Computed values

[r2SCAN meta-GGA] La(CN2)F in Cmcm, No. 63: density = 4.95 g/cm³, energy above competing phases = -18 meV/atom, cohesive energy = 6.30 eV/atom
[r2SCAN meta-GGA] KLa2CuTeS3 in Cmcm, No. 63: density = 4.36 g/cm³, energy above competing phases = 35 meV/atom, cohesive energy = 4.78 eV/atom
[r2SCAN+rVV10] Rb2BiPaO6 in Fm-3m, No. 225: density = 7.49 g/cm³, energy above competing phases = -35 meV/atom, cohesive energy = 5.21 eV/atom
[r2SCAN meta-GGA] AgTaF6 in R-3, No. 148: density = 5.17 g/cm³, energy above competing phases = 6 meV/atom, cohesive energy = 4.97 eV/atom
[r2SCAN meta-GGA] CsMoO3(IO3) in Pna21, No. 33: density = 4.85 g/cm³, energy above competing phases = -15 meV/atom, cohesive energy = 4.24 eV/atom
[DFT (PBEsol)] CaMgSi in Pnma, No. 62: density = 2.29 g/cm³, states at Fermi level = 0.06 per eV per atom
[r2SCAN+rVV10] YBr3(ClO2)2 in C2/m: density = 3.23 g/cm³, energy above competing phases = 291 meV/atom, cohesive energy = 3.09 eV/atom
[r2SCAN meta-GGA] MgRh2Si2 in I4/mmm: density = 6.12 g/cm³, energy above competing phases = 36 meV/atom, cohesive energy = 5.13 eV/atom, states at Fermi level = 0.36 per eV per atom
[r2SCAN+rVV10] K3Ag3Sb2 in R-3m, No. 166: density = 4.72 g/cm³, energy above competing phases = -15 meV/atom, cohesive energy = 2.63 eV/atom
[r2SCAN+D4] SbI3 in Pnma, No. 62: density = 4.81 g/cm³, energy above competing phases = 40 meV/atom [expt.: SbI3 (hexagonal, R-3): density 4.85 g/cm³ (297 K)]
[r2SCAN+rVV10] ScAl3C3 in R-3m, No. 166: density = 3.31 g/cm³, cohesive energy = 5.96 eV/atom, states at Fermi level = 0.082 per eV per atom
[r2SCAN meta-GGA] YNbO4 in P2/c, No. 13: density = 5.57 g/cm³, energy above competing phases = -109 meV/atom, cohesive energy = 7.11 eV/atom [expt.: YNbO4 (C2/c): density 5.52 g/cm³]
[r2SCAN meta-GGA] Ca2NbN3 in P-1, No. 2: density = 4.50 g/cm³, energy above competing phases = 26 meV/atom, cohesive energy = 5.54 eV/atom
[r2SCAN meta-GGA] Tc2BH in P-3m1, No. 164: density = 9.25 g/cm³, energy above competing phases = 277 meV/atom, cohesive energy = 5.25 eV/atom, states at Fermi level = 0.68 per eV per atom
[r2SCAN+rVV10] KAuC3 in P-3m1, No. 164: density = 5.44 g/cm³, energy above competing phases = 55 meV/atom, cohesive energy = 5.65 eV/atom, states at Fermi level = 0.25 per eV per atom
[r2SCAN+D4] Cu4SBr2 in P21, No. 4: density = 5.57 g/cm³, energy above competing phases = 57 meV/atom
[DFT (PBE)] AcPt2 in P6/mmm: density = 13.72 g/cm³, energy above competing phases = -46 meV/atom, cohesive energy = 5.92 eV/atom, states at Fermi level = 1.32 per eV per atom
[r2SCAN+rVV10] K3Au3Sb2 in R-3m, No. 166: density = 6.71 g/cm³, cohesive energy = 2.98 eV/atom
[r2SCAN meta-GGA] ScS in P63/mmc, No. 194: density = 3.55 g/cm³, energy above competing phases = 60 meV/atom, cohesive energy = 5.55 eV/atom, states at Fermi level = 0.54 per eV per atom [expt.: ScS (Fm-3m): density 3.59 g/cm³ (pycnometry)]
[r2SCAN+rVV10] Hg3Te2I2 in I213, No. 199: density = 7.40 g/cm³, energy above competing phases = -46 meV/atom, cohesive energy = 1.73 eV/atom [expt.: Hg3Te2I2 (monoclinic, C2/c): density 7.508 g/cm³ (calculated from X-ray cell)]
[r2SCAN+rVV10] K4MgAs2 in R-3m: density = 2.05 g/cm³, energy above competing phases = 92 meV/atom, cohesive energy = 2.20 eV/atom
[r2SCAN+rVV10] Cs2TeSe2S2 in C2/m, No. 12: density = 4.39 g/cm³, cohesive energy = 3.01 eV/atom
[r2SCAN meta-GGA] MgNiAs in Pnma, No. 62: density = 5.85 g/cm³, energy above competing phases = 27 meV/atom, cohesive energy = 3.58 eV/atom, states at Fermi level = 0.46 per eV per atom
[r2SCAN+rVV10] BaBiPo3 in P21/m, No. 11, without spin polarization: density = 8.34 g/cm³, cohesive energy = 3.22 eV/atom, states at Fermi level = 0.256 per eV per atom